Task: estimate the harmonic transition-state theory on optB88-vdW//rev-vdW-DF2 result for the reaction Zr(N(CH3)2)4* → Zr(N(CH3)2)3* + N(CH3)2* on Si-terminated ZrSi2(021) (axes c < a < b) (remark: the same calculation in rev-vdW-DF2 missed its lab check on barriers).
Answer: log10(kf/s⁻¹) at 200 °C 9.7, log10(kf/s⁻¹) at 300 °C 10.3, log10(kf/s⁻¹) at 400 °C 10.8, 300 °C reverse rate constant per site at unit coverages, log10(k/s⁻¹) 2.0 and log10 of the reactive uptake coefficient per gas-surface collision at T = 300 °C 0.0

Task: estimate the harmonic transition-state theory on rev-vdW-DF2 result for splitting of chemisorbed AlH(CH3)2F into adsorbed Al(CH3)2F and a hydrogen adatom on Al-terminated RuAl(100) (remark: this method missed its lab check on barriers; only an estimate, as no saddle converged).
Answer: log10(kf/s⁻¹) at 200 °C 5.8, log10(kf/s⁻¹) at 300 °C 7.1, log10(kf/s⁻¹) at 400 °C 8.0 and 300 °C reverse rate constant per site at unit coverages, log10(k/s⁻¹) 9.7

Q: What does harmonic transition-state theory on rev-vdW-DF2 give for the reaction Zn(Me-amd)* → Zn* + Me-amd* on Ru(0001) (Me-amd: N,N'-dimethylacetamidinate) (remark: this method missed its lab check on barriers)?
A: The log10(kf/s⁻¹) at 200 °C is 12.2, the log10(kf/s⁻¹) at 300 °C is 12.3, the log10(kf/s⁻¹) at 400 °C is 12.3 and the 300 °C reverse rate constant per site at unit coverages, log10(k/s⁻¹) is 8.1.

Task: estimate the harmonic transition-state theory on RPBE//rev-vdW-DF2 result for the elementary step SiHBr* + * → SiBr* + H* on tetragonal MoSi2(112) with Si termination (remark: the barrier may be too low, as DFT didn't follow the whole path).
Answer: log10(kf/s⁻¹) at 200 °C 6.8, log10(kf/s⁻¹) at 300 °C 7.9 and log10(kf/s⁻¹) at 400 °C 8.6